Q: What does r2SCAN meta-GGA give for trigonal PtCu2 intermetallic [P-3m1]?
A: The density is 13.71 g/cm³, the mean distance to the nearest neighbour is 2.548 Å, the lattice constant a is 2.675 Å, the lattice constant c is 6.300 Å and the mean distance from the Cu site to its 12 nearest neighbours is 2.626 Å.

Q: What does r2SCAN+rVV10 give for triclinic Au2Al2Se3S [P1] (remark: doubtful: it includes the strain energy of another functional's geometry)?
A: The energy of mixing from AuAlS2 and AuAlSe2 in the C2/c structure is 8.344 meV/atom.

Task: estimate the HSE06 hybrid DFT result for rhombohedral zirconium molybdenum nitride Zr3Mo3N4 [R32].
Answer: formation energy -0.88 eV per atom

Task: estimate the PET-OMAD-S+D3(BJ) (machine-learned potential) result for rhombohedral Ga7P2As3Sb2 [R3m].
Answer: lowest optical phonon at the zone centre (negative if imaginary) 30.20 cm⁻¹, mean lattice thermal conductivity at 300 K 13.27 W/(m K), lattice thermal conductivity across the c axis at 300 K 15.25 W/(m K), lattice thermal conductivity along the c axis at 300 K 9.320 W/(m K) and mean lattice thermal conductivity at 300 K with a single isotope of each element 13.49 W/(m K)

Task: estimate the DFT-LDA result for SrCaAgBi [F-43m].
Answer: bulk modulus 44 GPa

Task: estimate the DFT (PBEsol) result for rhombohedral lanthanum scandium phosphide LaScP2 [R-3m].
Answer: bulk modulus 88 GPa

Task: estimate the DFT (PBEsol) result for triclinic AlPTeSe3 [P1] (remark: without LO-TO splitting).
Answer: highest zone-center phonon 404 cm⁻¹

Q: What does r2SCAN+rVV10 give for monoclinic calcium magnesium thallium iodide CaMgTl2I6 [Pm]?
A: The mean distance from Ca to its 6 nearest neighbours is 3.108 Å and the mean distance from Mg to its 6 nearest neighbours is 2.967 Å.